Simulation summary

Within hybrid DFT (HSE06), MgZrPdAg (F-43m, #216) (remark: doubtful: it includes the strain energy of another functional's geometry) is found to have a heat of formation of -0.4 eV atom⁻¹. Os2N (P63/mmc, #194) was studied in DFT (PBEsol), where its heat of formation equals 0.7 eV atom⁻¹. Within PET-MAD-S 1.6 (machine-learned potential), Y6Cd2AlIn3 (I4mm, #107) is found to have a heat of formation of -0.5 eV atom⁻¹. SrMgLaIn (P4mm, #99) was studied in hybrid DFT (HSE06), where its heat of formation equals -0.3 eV atom⁻¹. Within SevenNet-0 (machine-learned potential), Mg4Mn4SiGe3 (I4mm, #107) is found to have a heat of formation of -0.2 eV atom⁻¹. Within DFT-LDA, Sc2Zn3Ge (R-3m) is found to have a heat of formation of -0.5 eV atom⁻¹. Within PET-OMAD-S+D3(BJ) (machine-learned potential), NaBaAlH6 (F-43m, #216) is found to have a heat of formation of -0.4 eV atom⁻¹. Within hybrid DFT (HSE06), AgAuZnGeSe4 (I-4, #82) is found to have a heat of formation of -0.4 eV atom⁻¹. BaGe2Te3 (P-3m1) was studied in PET-OMAD-S (machine-learned potential), where its heat of formation equals -0.5 eV atom⁻¹. Within rVV10, NaH2N (P-421m, #113) is found to have a heat of formation of -0.4 eV atom⁻¹. In experiments on NaH2N (Fddd), the formation enthalpy is -118.8 kJ/mol (298 K). CaInGe (P63/mmc, #194) was studied in DFT (PBEsol), where its heat of formation equals -0.4 eV atom⁻¹. Within DFT (PBEsol), RuAl (P4/mmm) is found to have a heat of formation of -0.6 eV atom⁻¹. When RuAl (Pm-3m) is measured, the formation enthalpy is -120 kJ/mol. ZnNi2V2O8 (Cmce, #64) was studied in r2SCAN+rVV10, where its heat of formation equals -2.1 eV atom⁻¹. Ca2AuCuP2 (P-6m2, #187) was studied in LAK (remark: doubtful: it includes the strain energy of another functional's geometry), where its heat of formation equals -0.9 eV atom⁻¹. C3BrN (P21/m, #11) was studied in rVV10 (remark: doubtful: it relaxed to a cell whose proportions differ from the given one's by over 8%), where its heat of formation equals 0.6 eV atom⁻¹. Within PET-MAD-S 1.6 (machine-learned potential), NaN3 (I4/mcm) is found to have a heat of formation of -0.2 eV atom⁻¹. Experimentally, NaN3 (R-3m) has a formation enthalpy of 21.7 kJ/mol, or 0.0562 eV/atom (298.15 K).